Simulation summary

| Crystal | Symmetry | Functional | C13 [GPa] | C33 [GPa] | C44 [GPa] | Polycrystalline Poisson's ratio ν (Hill average) | Polycrystalline longitudinal sound velocity [km/s] | Shear sound speed (polycrystalline) [km/s] |
|---|---|---|---|---|---|---|---|---|
| Ru2 Si1 W1 | P4/mmm | PBEsol | 240.1 | 450.8 | 165.1 | 0.289 | 6.346 | 3.458 |